Computed values

Within binary-encounter-Bethe (BEB) theory on G0W0 levels//ωB97X-D3(BJ), gaseous FeCl (name: iron monochloride) (remark: not checked against measurements; a ground state's spin is unsure) is found to have a total electron-impact ionization cross section at 10 eV of 0.300 Å², a total electron-impact ionization cross section at 12 eV of 0.739 Å², a total electron-impact ionization cross section at 15 eV of 1.92 Å², a total electron-impact ionization cross section at 20 eV of 3.66 Å², a total electron-impact ionization cross section at 30 eV of 5.75 Å² and a total electron-impact ionization cross section at 50 eV of 7.26 Å². gaseous V(tBu)Cl3 (name: (tert-butyl)trichlorovanadium) was studied in binary-encounter-Bethe (BEB) theory on G0W0 levels//ωB97X-D3(BJ) (remark: not checked against measurements), where its total electron-impact ionization cross section at 10 eV equals 0.0585 Å², its total electron-impact ionization cross section at 12 eV equals 0.565 Å², its total electron-impact ionization cross section at 15 eV equals 3.49 Å², its total electron-impact ionization cross section at 20 eV equals 9.36 Å², its total electron-impact ionization cross section at 30 eV equals 17.5 Å² and its total electron-impact ionization cross section at 50 eV equals 24.1 Å². gaseous WCl5(NEt2) (name: pentachloro(diethylamido)tungsten) was studied in binary-encounter-Bethe (BEB) theory on G0W0 levels//ωB97X-D3(BJ) (remark: not checked against measurements), where its total electron-impact ionization cross section at 10 eV equals 0.0166 Å², its total electron-impact ionization cross section at 12 eV equals 1.17 Å², its total electron-impact ionization cross section at 15 eV equals 5.45 Å², its total electron-impact ionization cross section at 20 eV equals 14.2 Å², its total electron-impact ionization cross section at 30 eV equals 25.9 Å² and its total electron-impact ionization cross section at 50 eV equals 35.0 Å². gaseous PH2(iPr) (name: isopropylphosphine) was studied in binary-encounter-Bethe (BEB) theory on G0W0 levels//ωB97X-D3(BJ) (remark: not checked against measurements), where its total electron-impact ionization cross section at 10 eV equals 0.0965 Å², its total electron-impact ionization cross section at 12 eV equals 0.547 Å², its total electron-impact ionization cross section at 15 eV equals 2.03 Å², its total electron-impact ionization cross section at 20 eV equals 5.24 Å², its total electron-impact ionization cross section at 30 eV equals 9.76 Å² and its total electron-impact ionization cross section at 50 eV equals 13.1 Å².